| Crystal | Symmetry | Case | Theory | Distance from the Co atom to its nearest neighbour, As (charge 0) [Å] | Displacement of the Co atom from the lattice site (charge 0) [Å] | Distance from the Co atom to its nearest neighbour, As (charge -1) [Å] | Displacement of the Co atom from the lattice site (charge -1) [Å] |
|---|---|---|---|---|---|---|---|
| Al8SbAs7 | F-43m | Co on Al's site, an ordered alloy, on the 16e site with 3 As + 1 Sb neighbours at a mean 2.49 Å | DD-RSH-CAM | 2.48 | 0.07 | 2.49 | 0.05 |